| Crystal | System | Method | Remark | Result |
|---|---|---|---|---|
| (101) surface of α-cristobalite SiO2 with a single-silanol density of 4.9 nm⁻² | etch step (*NH)Si(CH3)3 + HF(g) + H2O(g) → *NH2 + H2O(g) + SiF(CH3)3(g) (HF breaking the last Si-N back bond, with H2O as the proton's relay), A_cell = 1.63 nm² | HSE06-D3(BJ)//r2SCAN+rVV10 with a CCSD(T) cluster correction | r2SCAN+rVV10 missed its lab check on barriers; a better way to the gas may need less | overall barrier (largest rise from any state to a later one, desorption included) 1.18 eV |
| H penetration into Mo(111) | H coverage 15.5 nm⁻² (8 per cell), least strongly bound atom, lowest-energy subsurface site at depth ≤ 2.15 Å → lowest-energy site at depth 2.15–4.3 Å, others stay on the surface | BEEF-vdW on rescaled rev-vdW-DF2 geometries | not checked against measurements; the saddle leads to a state with another adatom moved | overall barrier (without zero-point energy) 0.30 eV |
| F migration toward the interior of CoSi2 at its Co/Si-terminated (110) facet | F areal density 1.2 nm⁻², initial state: most stable surface site, final state: most stable subsurface site no deeper than 2.15 Å | r2SCAN+rVV10 on rescaled rev-vdW-DF2 geometries | not checked against measurements | overall barrier (without zero-point energy) 4.56 eV |
| migration of the O atom deeper into tetragonal MoSi2 at its Si-terminated (112) surface | 9.7 O/nm² (8/cell), weakest-bound adatom, surface → subsurface (≤ 2.15 Å deep), most stable site of each, rest on the surface | BEEF-vdW on rescaled rev-vdW-DF2 geometries | not checked against measurements; the layer reconstructs the surface, and other reconstructions may be lower; metastable, as a structure with another adatom moved lies lower | overall barrier (without zero-point energy) 1.40 eV |